{"compound": "Li2MgTiO4", "space_group": "Pc, no. 7", "method": "r2SCAN", "magnetic moment [μB per atom]": 0.0}
{"compound": "K2Ag3S2I", "space_group": "R-3m, no. 166", "method": "r2SCAN", "magnetic moment [μB per atom]": 0.0}
{"compound": "Cu2V6O15", "space_group": "P-1, no. 2", "method": "r2SCAN", "remark": "the magnetic order is undecided", "magnetic moment [μB per atom]": 0.0}
{"compound": "Sr3BiN", "space_group": "Pm-3m, no. 221", "method": "r2SCAN", "magnetic moment [μB per atom]": 0.0}